Computed values

compound  symmetry  system  method  remark  result
tetragonal VRhPd6  #123  -  HSE12  doubtful: the run may have ended in a false, metastable or unconverged electronic or spin state  density of states within about 0.4 eV of the Fermi level 0.514 states/eV per atom; spin polarisation near the Fermi level -8.28 %
TiNi3Ge2  P63/mmc  -2.4% uniaxial strain along [0001]  SCAN  -  density of states within about 0.4 eV of the Fermi level 0.638 states/eV per atom
Ti8AgPdZn2  I4/mmm  -1% uniaxial strain along [001]  HISS  -  density of states within about 0.4 eV of the Fermi level 0.386 states/eV per atom
monoclinic Pd6Ni2AuSn3  #12  -  SG4  -  density of states within about 0.4 eV of the Fermi level 0.358 states/eV per atom
La5ScSb6  C2/m  -  HSE  -  density of states within about 0.4 eV of the Fermi level 0.103 states/eV per atom
hexagonal Hf4AlC3  #194  biaxial ε_∥ = +0.5%, (11-20) plane  r²SCAN  -  density of states within about 0.4 eV of the Fermi level 0.210 states/eV per atom; energy relative to the unstrained cell 0.913 meV/atom; mean in-plane stress, positive in tension 2.008 GPa
monoclinic Ta4Co3Ir3Al6  #5  -  optB88-vdW  -  density of states within about 0.4 eV of the Fermi level 0.824 states/eV per atom; spin polarisation near the Fermi level -5.30 %; largest spin moment on one atom 0.774 μB
monoclinic V5Pd7  #12  -  r²SCAN  -  density of states within about 0.4 eV of the Fermi level 0.927 states/eV per atom
tetragonal MoCo2Pt  #139  at p = 5 GPa  LDA  -  density of states within about 0.4 eV of the Fermi level 1.257 states/eV per atom; largest spin moment on one atom 0.402 μB
tetragonal FePt5  #123  parallel spin configuration  r²SCAN  -  density of states within about 0.4 eV of the Fermi level 1.087 states/eV per atom; spin polarisation near the Fermi level -6.57 %; largest spin moment on one atom 3.260 μB
rhombohedral Co3Ni2AgSb6  #148  -  r²SCAN  -  density of states within about 0.4 eV of the Fermi level 0.598 states/eV per atom
monoclinic Hf3TaS2Te5Se  #6  biaxial ε_∥ = -3%, (010) plane  MS-B86bl  -  density of states within about 0.4 eV of the Fermi level 0.382 states/eV per atom